Computed values

r²SCAN + Landauer transport run on B at the Σ3 (112) coherent twin (symmetric tilt about [1-10]) in bcc W, interstitial, 1.36 solute atoms per nm² (remark: this method missed its lab check on pure metals' clean boundaries; may not be converged) finished: specific resistance added to the clean boundary's = 0.016 fΩ m², specific resistance = 1.01 fΩ m², mean electron reflection probability = 45.9 %, Landauer conductance per area = 0.4535 ×10¹⁵ S/m²